First-principles data

## orthorhombic Ca2CdP2 (space group Cmc2_1, no. 36), face: (1 3 0), atoms: as cut
a search for surface states (r2SCAN) results
calculated surface bandgap Eg: 1.07 eV

## MgGa2GeN4 (space group Pmn21)
a search for surface states (r2SCAN) results
calculated surface bandgap Eg: 2.52 eV

## orthorhombic CBTSe (BaCu2SnSe4) (space group Ama2, no. 40), face: (0 1 0), atoms: as cut
a search for surface states (r2SCAN) results
calculated surface bandgap Eg: 0.00 eV

## tetragonal Ba2AuScO4 (space group P4/mmm, no. 123), face: (1 1 0)
a search for surface states (r2SCAN) results
calculated surface bandgap Eg: 2.04 eV

## orthorhombic CdSiN2 (space group Pna2_1, no. 33), face: (1 0 0), atoms: as cut
a search for surface states (r2SCAN) results
calculated surface bandgap Eg: 0.34 eV

## zinc telluride (ZnTe)
a search for surface states (r2SCAN) results
calculated surface bandgap Eg: 1.78 eV